First-principles data

At the DFT (r2SCAN) level, an O vacancy next to 2 substitutional N on 2 neighboring O sites, near the interface of amorphous ZrO2 on amorphous Al2O3 (depth in a-Al2O3 = 0.1 Å, relative to interface 1) (remark: one site in one model; a metastable level in HSE06; the glass itself may hold the carrier; the defect moves or rebonds away from this site; includes a wider rearrangement of the stack; the same calculation in HSE06 missed its lab check) shows a transition level above valence band of amorphous ZrO2 (0/-1) of 3.72 eV and a transition level above valence band of amorphous ZrO2 (-1/-2) of 3.64 eV.
At the hybrid DFT (HSE06) level, an O vacancy near the interface of amorphous ZrO2 on amorphous SiO2 (4.1 Å into the amorphous SiO2 from interface 2, at a site bonded to 2 Si) (remark: one site in one model; not converged with the cell's size; this method missed its lab check) shows a transition level above valence band of amorphous ZrO2 (+2/0) of 2.19 eV, a transition level below conduction band of amorphous ZrO2 (+2/0) of 2.87 eV, a transition level above valence band of amorphous SiO2 (+2/0) of 2.69 eV and a transition level below conduction band of amorphous SiO2 (+2/0) of 4.78 eV.